With r2SCAN, we obtain for AuZn (P2/m, monoclinic) an ε2 at 0.5 eV excluding the intraband (Drude) term of 16, an ε2 at 0.75 eV excluding the intraband (Drude) term of 20, an ε2 at 1 eV excluding the intraband (Drude) term of 13, an ε2 at 1.25 eV excluding the intraband (Drude) term of 5.9, an ε2 at 1.5 eV excluding the intraband (Drude) term of 4.9 and an ε2 at 2 eV excluding the intraband (Drude) term of 11.
Calculations on As3InPd4Sr2 (P-4m2, tetragonal) with r2SCAN yield an ε2 at 0.5 eV excluding the intraband (Drude) term of 66, an ε2 at 0.75 eV excluding the intraband (Drude) term of 40, an ε2 at 1 eV excluding the intraband (Drude) term of 26, an ε2 at 1.25 eV excluding the intraband (Drude) term of 16, an ε2 at 1.5 eV excluding the intraband (Drude) term of 18 and an ε2 at 2 eV excluding the intraband (Drude) term of 9.4.
Calculations on Pd12ScZr3 (P4/mmm, tetragonal) with r2SCAN yield an ε2 at 0.5 eV excluding the intraband (Drude) term of 1.8, an ε2 at 0.75 eV excluding the intraband (Drude) term of 2.8, an ε2 at 1 eV excluding the intraband (Drude) term of 4.6, an ε2 at 1.25 eV excluding the intraband (Drude) term of 8.6, an ε2 at 1.5 eV excluding the intraband (Drude) term of 17 and an ε2 at 2 eV excluding the intraband (Drude) term of 43.
With r²SCAN+rVV10, we obtain for GdPo (P-6m2, hexagonal) an ε2 at 3 eV excluding the intraband (Drude) term of 8.7 and an ε2 at 5 eV excluding the intraband (Drude) term of 12.
With r²SCAN+rVV10, we obtain for Se6Sn2Ta (C2/m, monoclinic) an ε2 at 3 eV excluding the intraband (Drude) term of 5.9 and an ε2 at 5 eV excluding the intraband (Drude) term of 11.
Calculations on AgPd3Sr2 (P63/mmc, hexagonal) with r2SCAN yield an ε2 at 3 eV excluding the intraband (Drude) term of 11 and an ε2 at 5 eV excluding the intraband (Drude) term of 4.1.
With r2SCAN, we obtain for Rh4Si2Zn (P4/mmm, tetragonal) an ε2 at 0.5 eV excluding the intraband (Drude) term of 19, an ε2 at 0.75 eV excluding the intraband (Drude) term of 15, an ε2 at 1 eV excluding the intraband (Drude) term of 16, an ε2 at 1.25 eV excluding the intraband (Drude) term of 16, an ε2 at 1.5 eV excluding the intraband (Drude) term of 17 and an ε2 at 2 eV excluding the intraband (Drude) term of 15.
With r2SCAN, we obtain for AuCu5 (Cm, monoclinic) an ε2 at 0.5 eV excluding the intraband (Drude) term of 89, an ε2 at 0.75 eV excluding the intraband (Drude) term of 24, an ε2 at 1 eV excluding the intraband (Drude) term of 9.7, an ε2 at 1.25 eV excluding the intraband (Drude) term of 7.2, an ε2 at 1.5 eV excluding the intraband (Drude) term of 7.7 and an ε2 at 2 eV excluding the intraband (Drude) term of 11.